According to HSEsol, a 2D form of Sc$_{4}$SeTe$_{5}$ has an electron affinity of 4.8 eV.
At the GGA-PBEsol level, the neutral point defect Vac$_{\mathrm{Zn}}$ (site 2 of 3) in gamma-brass Co$_{2}$Zn$_{11}$ (26-atom cell) shows an average displacement of first-nearest-neighbor atoms away from the defect site of -0.088 Å and a maximum atomic displacement in the host lattice of 0.229 Å.